First-principles data

| crystal | symmetry | case | method | volume [Å³ per atom] |
|---|---|---|---|---|
| C4 Mo3 Nb3 | No. 99 | under 5 GPa pressure | DFT-PBEsol | 11.8 |
| Cd5 F5 Li1 O3 | No. 160 | +0.5% (0001) biaxial strain | DFT-PBEsol | 15.0 |
| ordered GaP0.5As0.5 | No. 8 | +4.5% (001) biaxial strain | GFN1-xTB (tight binding) | 24.4 |
| Al3 As3 Ga2 P2 | No. 44 | -2% (100) biaxial strain | PET-OMAD-S+D3(BJ) (machine-learned potential) | 20.6 |